formula & case & functional & remark & ¹⁷O C_Q [MHz] & asymmetry η$_Q$ of the quadrupole coupling tensor \\
\hline
a-InGaZnO$_4$ (low density, 5.24 g/cc) & O atom (bonded to 3 Zn; 3.44 Å from the defect) at an O vacancy (charge +2; the missing O was bonded to 1 In, 1 Ga and 1 Zn; nearest metals In at 1.8 Å, Zn at 2.1 Å, Ga at 2.5 Å, Zn at 2.8 Å and Zn at 3.1 Å) & DFT-r2SCAN & such values missed their lab check; a learned potential made the glass; includes a lasting rearrangement of the glass & 5.10 & 0.24 \\